Cs2Mg2Br3I3 (space group Pm, #6)
functional: PBEsol
formation enthalpy: -1.6 eV/atom

Sb4Se3Te2S (space group Cm, #8)
functional: PET-MAD-S 1.6+D3(BJ) (machine-learned potential)
formation enthalpy: -0.2 eV/atom

Mn-Fe compound MnFe2 (space group P-3m1, #164)
functional: MACE-MPA-0 (machine-learned potential)
formation enthalpy: 0.1 eV/atom

reidite (ZrSiO4) (space group I4_1/a, #88)
functional: PBE
formation enthalpy: -3.1 eV/atom
lab value: ZrSiO4 (phase not stated): formation enthalpy = -2023.8 kJ/mol (298 K)

W2MoS6 (space group Cm)
functional: vdW-DF-cx
remark: doubtful: it includes the strain energy of another functional's geometry
formation enthalpy: -1.1 eV/atom

Al5P2As3 (space group I-4m2, #119)
functional: PBEsol
formation enthalpy: -0.5 eV/atom

Li-Mg-Pb compound Li2MgPb (space group P6_3/mmc, #194)
functional: PBEsol
formation enthalpy: -0.2 eV/atom

In2PAs (space group R3m)
functional: PBE
formation enthalpy: -0.2 eV/atom

W3GeSi5 (space group C2)
functional: LDA
remark: doubtful: it includes the strain energy of another functional's geometry
formation enthalpy: -0.3 eV/atom

In2TeSe (space group Pmn21)
functional: LDA
remark: doubtful: it includes the strain energy of another functional's geometry
formation enthalpy: -0.4 eV/atom

Ga3AlN4 (gallium aluminum nitride) (space group P3m1, #156)
functional: PET-OMAD-S (machine-learned potential)
formation enthalpy: -0.8 eV/atom

WSSe (space group P-3m1, #164), 2D sheet, 1 layer
functional: PBE+D3(BJ)
formation enthalpy: -0.6 eV/atom